DFT results

According to r2SCAN, Ba10CaLa (I4/mmm) (+1% biaxial strain in the (100) plane) has a lattice parameter c of 30.53 Å, a density of 3.536 g cm⁻³, a mean nearest-neighbor separation of 4.225 Å, a minimum distance from La to its nearest neighbors of 4.098 Å, a first-shell La bond distance (max.) of 4.142 Å and a strain component in the direction normal to (100) of -0.433 %.
At the r2SCAN+rVV10 level, SnSb2S2Te2 (R3m, #160) (uniaxially strained by +2.4% along [1-100]) shows a lattice parameter c of 39.58 Å, a density of 5.661 g cm⁻³, a mean nearest-neighbor separation of 2.814 Å, a minimum distance from Sn to its nearest neighbors of 2.920 Å, a first-shell Sn bond distance (max.) of 3.298 Å and an avg. transverse strain εT of -0.705 %.
According to r2SCAN, ZnWN2 (P63/mmc, #194) (biaxially strained by -0.75% in the (10-10) plane) has a lattice parameter c of 10.71 Å, a density of 11.76 g cm⁻³, a mean nearest-neighbor separation of 2.130 Å, a minimum distance from N to its nearest neighbors of 2.118 Å, a first-shell N bond distance (max.) of 2.184 Å and a strain component in the direction normal to (10-10) of 0.449 %.
According to r2SCAN, Hf5Cd (P4/mmm, #123) (uniaxially strained by +2% along [100]) has a lattice parameter c of 13.01 Å, a density of 12.54 g cm⁻³, a mean nearest-neighbor separation of 3.118 Å, a minimum distance from Hf to its nearest neighbors of 3.108 Å, a first-shell Hf bond distance (max.) of 3.224 Å and an avg. transverse strain εT of -0.624 %.
According to PBEsol, In2TiF6 (C2/m, #12) (remark: doubtful) has a lattice parameter c of 6.749 Å.
When unstrained LiTaO3 (3m, R3c) is measured, the density is 7.45 g/cm³ (single crystal). When unstrained LiTaO3 (rhombohedral, R3c) is measured, a = 5.153, c = 13.755 Å. According to r2SCAN, ferroelectric LiTaO3 (R3c, #161) (biaxially strained by +0.8% in the (10-10) plane) has a lattice parameter c of 13.91 Å, a density of 7.367 g cm⁻³, a mean nearest-neighbor separation of 1.937 Å, a minimum distance from O to its nearest neighbors of 1.907 Å, a first-shell O bond distance (max.) of 2.294 Å and a strain component in the direction normal to (10-10) of -0.443 %.
At the r2SCAN level, Al2O3 (Pnma) (remark: doubtful: two programs disagree under PBEsol) shows a lattice parameter c of 14.24 Å.
At the r2SCAN level, ZnAlPS (R3m, #160) (biaxially strained by +2% in the (10-10) plane) shows a lattice parameter c of 19.12 Å, a density of 3.146 g cm⁻³, a mean nearest-neighbor separation of 2.342 Å, a minimum distance from S to its nearest neighbors of 2.331 Å, a first-shell S bond distance (max.) of 2.408 Å and a strain component in the direction normal to (10-10) of -1.387 %.
At the r2SCAN level, Si3C2Ge (I-4m2, #119) (biaxially strained by -3% in the (100) plane) shows a lattice parameter c of 14.24 Å, a density of 3.922 g cm⁻³, a mean nearest-neighbor separation of 1.965 Å, a minimum distance from Ge to its nearest neighbors of 2.259 Å, a first-shell Ge bond distance (max.) of 2.275 Å and a strain component in the direction normal to (100) of 2.793 %.
According to r2SCAN, Li3Tl2Br5 (C2/m, #12) (remark: doubtful: two programs disagree under PBEsol) has a lattice parameter c of 10.16 Å.
According to r2SCAN, Au2CuSn (R3m, #160) (biaxially strained by -1% in the (10-10) plane) has a lattice parameter c of 13.97 Å, a density of 12.68 g cm⁻³, a mean nearest-neighbor separation of 2.630 Å, a minimum distance from Cu to its nearest neighbors of 2.612 Å, a first-shell Cu bond distance (max.) of 2.684 Å and a strain component in the direction normal to (10-10) of 1.754 %.
At the PBEsol level, CsKS (R-3m, #166) (remark: doubtful) shows a lattice parameter c of 27.10 Å.
Experiment gives unstrained ZnSe (wurtzite, P63mc) a = 3.996, c = 6.55 Å and a density of 5.266 g/cm³. According to r2SCAN, hexagonal ZnSe (biaxially strained by -1.5% in the (10-10) plane) has a lattice parameter c of 6.473 Å, a density of 5.361 g cm⁻³, a mean nearest-neighbor separation of 2.436 Å, a minimum distance from Se to its nearest neighbors of 2.436 Å, a first-shell Se bond distance (max.) of 2.448 Å and a strain component in the direction normal to (10-10) of 1.247 %.
At the r2SCAN level, Ga4AlP3As2 (R3m, #160) (biaxially strained by -1.5% in the (10-10) plane) shows a lattice parameter c of 47.28 Å, a density of 4.376 g cm⁻³, a mean nearest-neighbor separation of 2.358 Å, a minimum distance from Ga to its nearest neighbors of 2.334 Å, a first-shell Ga bond distance (max.) of 2.423 Å and a strain component in the direction normal to (10-10) of 0.883 %.
At the r2SCAN level, LaPt2As2 (I4/mmm, #139) (remark: doubtful: two programs disagree under PBEsol) shows a lattice parameter c of 9.583 Å.
Measurements on unstrained BAsO4 (I-4) find a density of 3.64 g/cm³. Measurements on unstrained BAsO4 (tetragonal, I-4) find a = 4.459, c = 6.796 Å. According to r2SCAN, cristobalite-type BAsO4 (biaxially strained by +2.4% in the (110) plane) has a lattice parameter c of 6.988 Å, a density of 3.494 g cm⁻³, a mean nearest-neighbor separation of 1.512 Å, a minimum distance from O to its nearest neighbors of 1.475 Å, a first-shell O bond distance (max.) of 1.475 Å and a strain component in the direction normal to (110) of -1.569 %.
At the HSE06+D3 level, GaBNAs (P-6m2, #187) (pressurized to 0.5 GPa) (remark: doubtful: two programs disagree under rev-vdW-DF2) shows a lattice parameter c of 7.037 Å.
At the r2SCAN level, Y3Ru2Au (P4/mmm, #123) (uniaxially strained by +1.5% along [100]) shows a lattice parameter c of 10.37 Å, a density of 8.865 g cm⁻³, a mean nearest-neighbor separation of 2.960 Å, a minimum distance from Y to its nearest neighbors of 2.918 Å, a first-shell Y bond distance (max.) of 3.490 Å and an avg. transverse strain εT of -0.497 %.
According to HSE06, Pb3SnTi2O9 (P4mm, #99) (remark: doubtful: two programs disagree under PBEsol) has a lattice parameter c of 14.17 Å.
At the r2SCAN+D3(BJ) level, LiSi (P3m1, #156) (remark: doubtful) shows a lattice parameter c of 5.504 Å.
When CO2 (solid, Pa-3) is measured, the density is 1.56 g/cm³ (solid). At the r2SCAN+D3(BJ) level, CO2 (Pnma) shows a lattice parameter c of 3.651 Å, a density of 1.738 g cm⁻³, a mean nearest-neighbor separation of 1.160 Å, a minimum distance from O to its nearest neighbors of 1.160 Å and a first-shell O bond distance (max.) of 1.161 Å.
According to r2SCAN, Rb2K2BeAsP (R3m, #160) (uniaxially strained by -1% along [11-20]) has a lattice parameter c of 26.55 Å, a density of 2.447 g cm⁻³, a mean nearest-neighbor separation of 2.831 Å, a minimum distance from P to its nearest neighbors of 1.979 Å, a first-shell P bond distance (max.) of 1.979 Å and an avg. transverse strain εT of 0.246 %.
At the r2SCAN level, ZnBi2SnO6 (R3, #146) (remark: doubtful: two programs disagree under PBEsol) shows a lattice parameter c of 14.27 Å.
Measurements on unstrained MgTe (wurtzite, P63mc) find a density of 3.85 g/cm³. According to r2SCAN, NiAs-type MgTe (P63/mmc, #194) (biaxially strained by -3% in the (11-20) plane) has a lattice parameter c of 6.659 Å, a density of 4.966 g cm⁻³, a mean nearest-neighbor separation of 2.896 Å, a minimum distance from Te to its nearest neighbors of 2.896 Å, a first-shell Te bond distance (max.) of 2.964 Å and a strain component in the direction normal to (11-20) of 2.557 %.
At the PBEsol level, Mn3Pt2 (P4/mmm) (+1% uniaxial strain along [100]) (remark: not the ground state; doubtful) shows a lattice parameter c of 17.08 Å, a density of 13.49 g cm⁻³, a mean nearest-neighbor separation of 2.607 Å, a minimum distance from Pt to its nearest neighbors of 2.648 Å, a first-shell Pt bond distance (max.) of 2.841 Å and an avg. transverse strain εT of -0.288 %.
At the r2SCAN level, Sr2AsI (R-3m, #166) (remark: doubtful: two programs disagree under PBEsol) shows a lattice parameter c of 23.54 Å.
As measured, unstrained AlN (P63mc) has a density of 3.3 g/cm³ (ceramic, 99% purity). As measured, unstrained AlN (wurtzite, P63mc) has a = 3.112, c = 4.981 Å. According to r2SCAN, AlN (biaxially strained by -2.4% in the (10-10) plane) has a lattice parameter c of 4.856 Å, a density of 3.389 g cm⁻³, a mean nearest-neighbor separation of 1.865 Å, a minimum distance from N to its nearest neighbors of 1.865 Å, a first-shell N bond distance (max.) of 1.876 Å and a strain component in the direction normal to (10-10) of 1.514 %.
According to r2SCAN, TiNb2Mn3 (P4/mmm, #123) (uniaxially strained by +1% along [100]) has a lattice parameter c of 9.040 Å, a density of 7.915 g cm⁻³, a mean nearest-neighbor separation of 2.619 Å, a minimum distance from Mn to its nearest neighbors of 2.612 Å, a first-shell Mn bond distance (max.) of 2.645 Å and an avg. transverse strain εT of -0.203 %.
At the r2SCAN level, Zr2Ir3Cd2 (R-3m, #166) (uniaxially strained by +2.4% along [1-100]) shows a lattice parameter c of 21.64 Å, a density of 12.28 g cm⁻³, a mean nearest-neighbor separation of 2.725 Å, a minimum distance from Ir to its nearest neighbors of 2.666 Å, a first-shell Ir bond distance (max.) of 3.163 Å and an avg. transverse strain εT of -0.823 %.
At the PBEsol level, EuSnSeTe (R-3m, #166) (remark: doubtful) shows a lattice parameter c of 42.77 Å.
Experiment gives unstrained FePt (ordered FePt, P4/mmm) a = 2.719, c = 3.722 Å (small tetragonal cell). Experiment gives unstrained FePt (tetraferroplatinum, P4/mmm) a density of 15.07 g/cm³. According to r2SCAN, fct FePt (uniaxially strained by +2% along [100]) has a lattice parameter c of 3.690 Å, a density of 14.84 g cm⁻³, a mean nearest-neighbor separation of 2.685 Å, a minimum distance from Fe to its nearest neighbors of 2.685 Å, a first-shell Fe bond distance (max.) of 2.785 Å and an avg. transverse strain εT of -0.539 %.
Experimentally, unstrained CaMoO4 (I41/a) has a density of 4.25 g/cm³. Experimentally, unstrained CaMoO4 (scheelite, I41/a) has a = 5.226, c = 11.43 Å (298 K, X-ray diffraction). At the HSE06 level, scheelite-type CaMoO4 (biaxially strained by +0.5% in the (110) plane) shows a lattice parameter c of 11.52 Å, a density of 4.194 g cm⁻³, a mean nearest-neighbor separation of 1.880 Å, a minimum distance from O to its nearest neighbors of 1.762 Å, a first-shell O bond distance (max.) of 1.763 Å and a strain component in the direction normal to (110) of -0.350 %.